Calculated properties

At the r2SCAN+rVV10 on rescaled rev-vdW-DF2 geometries level, carbon interstitial in the subsurface region of IrSi(011) (Si-terminated) (axes b < a < c, 1.3 C atoms/nm², most stable site up to 2.15 Å deep) (remark: the same calculation in rev-vdW-DF2 missed its lab check on pure metals; a whole plane shifted sideways, so it may depend on the slab's size) shows an energy of absorption of carbon with respect to gaseous CH₄ minus 2 H₂ (negative when exothermic) of 3.69 eV and an energy referenced to carbon adsorbed on the surface of 0.80 eV.
According to rev-vdW-DF2, interstitial N in the subsurface of Al/Ni-terminated NiAl(110) (1.4 × 10¹⁴ N atoms/cm², most stable position down to a depth of 2.15 Å) (remark: this method missed its lab check on pure metals) has a formation energy of absorbed N from gas-phase NH₃ with 3/2 H₂(g) as by-product (negative means exothermic) of 1.39 eV and an energy referenced to nitrogen adsorbed on the surface of 0.93 eV.
At the BEEF-vdW on rescaled rev-vdW-DF2 geometries level, hydrogen interstitial in the subsurface region of Mo₃Si(110) (Si-terminated) (1.5 H atoms/nm², lowest-energy site 2.15–4.3 Å below the surface) (remark: the same calculation in rev-vdW-DF2 missed its lab check on pure metals) shows an absorption energy per H atom with respect to H₂ gas (negative when exothermic) of 1.09 eV and an energy referenced to hydrogen adsorbed on the surface of 1.03 eV.
According to BEEF-vdW on rescaled rev-vdW-DF2 geometries, subsurface C interstitial in Ta(110) (1.6 × 10¹⁴ C atoms/cm², most stable position down to a depth of 2.15 Å) (remark: the same calculation in rev-vdW-DF2 missed its lab check on pure metals) has an energy of absorption of carbon with respect to gaseous CH₄ minus 2 H₂ (negative when exothermic) of 0.23 eV and an energy referenced to carbon adsorbed on the surface of 0.12 eV.
At the rev-vdW-DF2 level, subsurface N interstitial in Rh(110) (1.6 N atoms/nm², lowest-energy site 2.15–4.3 Å below the surface) (remark: this method missed its lab check on pure metals) shows a formation energy of absorbed N from gas-phase NH₃ with 3/2 H₂(g) as by-product (negative means exothermic) of 2.53 eV and an energy referenced to nitrogen adsorbed on the surface of 1.95 eV.
At the r2SCAN+rVV10 on rescaled rev-vdW-DF2 geometries level, subsurface N interstitial in Al(111) (2.0 × 10¹⁴ N atoms/cm², most stable position down to a depth of 2.15 Å) (remark: the same calculation in rev-vdW-DF2 missed its lab check on pure metals) shows a formation energy of absorbed N from gas-phase NH₃ with 3/2 H₂(g) as by-product (negative means exothermic) of -0.11 eV and an energy referenced to nitrogen adsorbed on the surface of 0.16 eV.
At the r2SCAN+rVV10 on rescaled rev-vdW-DF2 geometries level, hydrogen interstitial in the subsurface region of ScSi(010) (Sc-terminated) (axes c < a < b, 1.7 H atoms/nm², most stable site 2.15 to 4.3 Å deep) (remark: the same calculation in rev-vdW-DF2 missed its lab check on pure metals) shows an absorption energy per H atom with respect to H₂ gas (negative when exothermic) of -0.22 eV and an energy referenced to hydrogen adsorbed on the surface of 0.17 eV.
At the BEEF-vdW on rescaled rev-vdW-DF2 geometries level, subsurface interstitial O under the Ru/Si-terminated CsCl-type RuSi(110) surface (1.4 O atoms/nm², lowest-energy site 2.15–4.3 Å below the surface) (remark: the same calculation in rev-vdW-DF2 missed its lab check on pure metals) shows an oxygen absorption energy from H₂O gas with release of H₂ gas (positive = endothermic) of 3.64 eV and an energy referenced to oxygen adsorbed on the surface of 3.71 eV.
According to RPBE on rescaled rev-vdW-DF2 geometries, subsurface N interstitial in Mo(110) (1.8 × 10¹⁴ N atoms/cm², most stable position down to a depth of 2.15 Å) (remark: the same calculation in rev-vdW-DF2 missed its lab check on pure metals) has a formation energy of absorbed N from gas-phase NH₃ with 3/2 H₂(g) as by-product (negative means exothermic) of 1.25 eV and an energy referenced to nitrogen adsorbed on the surface of 1.87 eV.
According to BEEF-vdW on rescaled rev-vdW-DF2 geometries, subsurface interstitial B under the Co/Si-terminated CoSi(100) surface (1.3 B atoms/nm², most stable site 2.15 to 4.3 Å deep) (remark: the same calculation in rev-vdW-DF2 missed its lab check on pure metals; the clean slab may be magnetic; metastable, as a structure with a displaced host atom lies lower) has a formation energy of absorbed B from gas-phase BH₃ with 3/2 H₂(g) as by-product (negative means exothermic) of 1.28 eV.
At the rev-vdW-DF2 level, subsurface B interstitial in Cu(111) (2.0 × 10¹⁴ B atoms/cm², most stable position down to a depth of 2.15 Å) (remark: this method missed its lab check on pure metals) shows a formation energy of absorbed B from gas-phase BH₃ with 3/2 H₂(g) as by-product (negative means exothermic) of 0.31 eV and an energy referenced to boron adsorbed on the surface of -0.66 eV.
According to BEEF-vdW on rescaled rev-vdW-DF2 geometries, subsurface S interstitial at the Si-terminated (112) surface of tetragonal MoSi₂ (1.2 × 10¹⁴ S atoms/cm², most stable position down to a depth of 2.15 Å) (remark: the same calculation in rev-vdW-DF2 missed its lab check on pure metals; metastable, as a structure with a displaced host atom lies over 1 eV lower) has a sulfur absorption energy from H₂S gas with release of H₂ gas (positive = endothermic) of 3.97 eV and an energy referenced to sulfur adsorbed on the surface of 5.22 eV.
At the RPBE on rescaled rev-vdW-DF2 geometries level, subsurface interstitial H under the Pd(100) surface (1.6 H atoms/nm², most stable site 2.15 to 4.3 Å deep) (remark: the same calculation in rev-vdW-DF2 missed its lab check on pure metals) shows an absorption energy per H atom with respect to H₂ gas (negative when exothermic) of 0.06 eV and an energy referenced to hydrogen adsorbed on the surface of 0.37 eV.
According to rev-vdW-DF2, subsurface F interstitial in Ir(111) (1.7 F atoms/nm², lowest-energy site 2.15–4.3 Å below the surface) (remark: this method missed its lab check on pure metals) has a solution energy E_sol of F relative to HF(g) − ½ H₂(g) (E_sol < 0 exothermic) of 6.62 eV and an energy referenced to fluorine adsorbed on the surface of 6.41 eV.
At the rev-vdW-DF2 level, interstitial B in the subsurface of Ni/Si-terminated NiSi(111) (axes b < a < c, 1.3 B atoms/nm², most stable site 2.15 to 4.3 Å deep) (remark: this method missed its lab check on pure metals) shows a formation energy of absorbed B from gas-phase BH₃ with 3/2 H₂(g) as by-product (negative means exothermic) of 0.64 eV and an energy referenced to boron adsorbed on the surface of 1.66 eV.
At the BEEF-vdW on rescaled rev-vdW-DF2 geometries level, carbon interstitial in the subsurface region of NbSi₂(101̄2) (Si-terminated) (1.0 × 10¹⁴ C atoms/cm², most stable position down to a depth of 2.15 Å) (remark: the same calculation in rev-vdW-DF2 missed its lab check on pure metals; a host atom moved far off its site) shows an energy of absorption of carbon with respect to gaseous CH₄ minus 2 H₂ (negative when exothermic) of 2.46 eV and an energy referenced to carbon adsorbed on the surface of 0.58 eV.
At the RPBE on rescaled rev-vdW-DF2 geometries level, subsurface F interstitial in Pt(111) (2.1 × 10¹⁴ F atoms/cm², most stable position down to a depth of 2.15 Å) (remark: the same calculation in rev-vdW-DF2 missed its lab check on pure metals; metastable, as a structure with a displaced host atom lies lower) shows a solution energy E_sol of F relative to HF(g) − ½ H₂(g) (E_sol < 0 exothermic) of 4.85 eV and an energy referenced to fluorine adsorbed on the surface of 3.96 eV.
According to RPBE on rescaled rev-vdW-DF2 geometries, subsurface F interstitial in W(110) (1.8 F atoms/nm², lowest-energy site 2.15–4.3 Å below the surface) (remark: the same calculation in rev-vdW-DF2 missed its lab check on pure metals) has a solution energy E_sol of F relative to HF(g) − ½ H₂(g) (E_sol < 0 exothermic) of 5.70 eV and an energy referenced to fluorine adsorbed on the surface of 6.60 eV.